reaction Ir(EtCp)(chd)* → Ir(cyclo[C(CHCH3)CHCHCHCH])(chd)* + H* on Ir(111) precovered with 5.0 O per nm², 1.61 nm² cell, chd: 1,3-cyclohexadiene | harmonic transition-state theory on rev-vdW-DF2 (remark: this method missed its lab check on clean surfaces' barriers; any barrier to entering the layer is left out; may be too fast, as any rise to the separated fragments isn't counted) | log10 of the reactive sticking probability at 300 °C, assuming no blocking by the layer: 0.0
α-cristobalite SiO2(101) surface with 4.9 single silanol groups per nm², C atom (in CH3Al; bonded to 3 H and Al) of the adsorbed product of the step O-AlMe2* + H → O-AlMe* + CH4 (earlier: AlMe3 monomer binds at O-H and loses Me as CH4), 0.61 nm⁻² coverage | PBEsol ΔSCF on r2SCAN+rVV10 geometries (remark: its lab check passed, but had no case like this; the product may have lower forms) | E_B(C 1s) (adsorbate-free surface E_vac = 0, calibrated to one experimental line): 289.21 eV
CuAu-ordered Ga0.5Al0.5As (space group P-4m2), substitutional Cd on the Ga site, alloy with ordered site occupancies, growth conditions best suited to forming the defect, μ_Cd − μ_Cd(elemental) = -0.23 eV, μ_Ga − μ_Ga(elemental) = -0.8 eV | r2SCAN with HSE06 band edges + a hydrogenic model with r2SCAN's band mass (remark: not checked against measurements) | formation energy at the VBM for charge state 0: 1.11 eV
α-Al2O3 (space group R-3c), substitutional Pd on the Al site, M_tot = 0 μ_B at q = +1, M_tot = 1 μ_B at q = 0 | r2SCAN + one-dimensional multiphonon theory with HSE06 coupling (remark: such values missed their lab check badly, and real capture can be far faster) | direct multiphonon hole capture cross-section at room temperature, charge state 0: 5.2e-20 cm²
a-In-Ga-O (cation ratio In:Ga = 1:5), O atom (bonded to 2 In and 1 Ga; 3.25 Å from the defect) at interstitial H (charge +1; as a hydroxyl; nearest metals Ga at 2.4 Å, Ga at 2.6 Å, In at 2.7 Å, Ga at 2.9 Å and Ga at 3.6 Å) | HSE06 on r2SCAN geometries (remark: such values missed their lab check; a learned potential made the glass) | ¹⁷O NMR quadrupolar coupling parameter C_Q: 5.89 MHz
CN(ads) on TaSi2(10-12) with Si termination | rev-vdW-DF2 (remark: the surface itself rearranges) | Bader charge on the adsorbate (net): -1.36 e | ΔΦ upon adsorption (1 adsorbate per 1.53 nm²): -0.01 eV | highest harmonic vibrational frequency of the adsorbate: 1583 cm⁻¹
CH3C(CH)CHC(CH2)CH3(a) → CH3C(CH)CHC(CH)CH3(a) + H(a) on the Ru(10-15) facet | rev-vdW-DF2 (remark: not checked against measurements) | ΔE_rxn (species adsorbed separately): -0.36 eV
the intrinsic stacking fault on (111) in a random fcc Ag0.75Cu0.25 alloy, without segregation | RPBE on r2SCAN geometries (remark: the same calculation in r2SCAN missed its lab check) | excess energy of the fault per unit area: 14.0 mJ/m²
Ti-N bond-breaking reaction in wet etching of an oxidized titanium nitride surface (modeled as the cluster Ti(OH)3-NHTi(OH)3) by aqueous H2SO4, etchant conc. 1 M, its parts pre-associated, 3 added explicit waters, alternate to the lowest path located, metal takes up the entering group first | PBE0-D3(BJ)/SMD//B3LYP-D4 (remark: this method missed its lab check; the metal has fewer neighbors than in many solids, so may react far more easily than its film; the metal may hold too few waters; ωB97M-V's barriers on metals are below measured ones; forms with a further bridge, which can be much lower, were left out) | Gibbs free energy barrier at 25 °C (largest rise from the reactants or any preceding minimum): 42.9 kJ mol⁻¹
an isolated pair of neutral Zn and Nb atoms, lowest electronic state found, head-on collision, by centre-of-mass energy | scalar-relativistic CCSD(T) (remark: not checked against measurements; less sure, as one determinant describes the pair poorly) | distance of closest approach r_0 at E = 10 eV: 1.625 Å
an O vacancy near the interface of SiO2 on the polar faces of 4H-SiC, 0.4 Å into the amorphous SiO2 from interface 2, the C face, (000-1), of 4H-SiC against SiO2, total charge 0, reaction: Si-C + H2 → Si-H + H-C | r2SCAN + transition-state theory with a kT/h prefactor (remark: one path at one site in one model; not checked against measurements) | log10 of the ZPE-corrected forward rate constant in s⁻¹ at 125 °C: 3.0 | log10 of the ZPE-corrected forward rate constant in s⁻¹ at 400 °C: 7.3 | log10 of the ZPE-corrected reverse rate constant in s⁻¹ at 125 °C: -19.7 | log10 of the ZPE-corrected reverse rate constant in s⁻¹ at 400 °C: -6.1
Pd2Si (space group P-62m), randomly placed Si atoms on Pd sites, 3.2 per 100 lattice sites, or 5% of the Pd sites, atoms at rest, averaged over directions | PBEsol + Kubo-Greenwood (remark: not checked against measurements; part may come from the host's own distortion; a cell changed shape, which a film might not allow) | residual resistivity ρ_0: 115 μΩ cm | residual electrical resistivity normalized by defect concentration: 36 μΩ cm per % of sites